First-principles data

At the r²SCAN level, the (10-10) facet of Co4 Ta1 W1 (P-3m1) (4.0 Å film) (remark: doubtful) shows an E$_{vac}$ − E$_{F}$ of 4.19 eV.
According to LDA, the (11-20) facet of Hf1 N4 Nb1 Ta2 (P3m1) (4.5 Å film) has an E$_{vac}$ − E$_{F}$ of 3.85 eV.
According to r²SCAN, the (11-20) facet of C1 Ga1 V2 (P6$_{3}$/mmc) (5.8 Å film) has an E$_{vac}$ − E$_{F}$ of 3.90 eV.
According to HSE06, the (11-20) surface of SrCuGe (P63/mmc) (8.3 Å film) has an E$_{vac}$ − E$_{F}$ of 3.47 eV.
At the HSE12s level, the (0001) facet of Ba1 Pb3 (R-3m) (22.9 Å film) shows an E$_{vac}$ − E$_{F}$ of 3.11 eV.
According to HSE06, the (11-20) facet of C2 Mo1 Ta1 V1 (R3m) (9.1 Å film) has an E$_{vac}$ − E$_{F}$ of 3.74 eV.
According to HSE06, the (110) surface of Ni4ZnAl3 (P4/mmm) (4.0 Å film) has an E$_{vac}$ − E$_{F}$ of 4.59 eV.
At the HISS level, a two-dimensional crystal of Mo3 S10 Ta2 (Cm) (1 layer) shows an E$_{vac}$ − E$_{F}$ of 6.27 eV.
According to HSE06, the (11-20) facet of Mo2 V3 (R-3m) (8.5 Å film) has an E$_{vac}$ − E$_{F}$ of 4.71 eV.
At the PBEsol level, the (10-10) facet of Ca3 Ga3 Ge2 Pd1 (P-62m) (6.0 Å film) shows an E$_{vac}$ − E$_{F}$ of 3.39 eV.
According to v2-sregTM, the (100) surface of TaRuCo2 (I4/mmm) (3.7 Å film) (remark: doubtful) has an E$_{vac}$ − E$_{F}$ of 4.22 eV.
At the HSE06 level, the (0 0 1) facet of Ga2 Ni1 Sc1 (Cmcm) (6.4 Å film) shows an E$_{vac}$ − E$_{F}$ of 4.12 eV.
According to LDA, the (0 1 0) facet of Ag2 Al1 (P2$_{1}$/m) (8.9 Å film) has an E$_{vac}$ − E$_{F}$ of 4.51 eV.
According to r²SCAN+rVV10, the (1 0 0) facet of Ni2 Pd1 Ti2 (P4/mbm) (13.5 Å film) has an E$_{vac}$ − E$_{F}$ of 4.08 eV.
According to PBEsol, the (11-20) facet of Pt1 Sb1 Sr1 (P-6m2) (9.0 Å film) has an E$_{vac}$ − E$_{F}$ of 3.85 eV.
At the HSE06 level, the (0 1 0) facet of Mg2 Sc1 Sn3 (Cmmm) (21.4 Å film) shows an E$_{vac}$ − E$_{F}$ of 3.80 eV.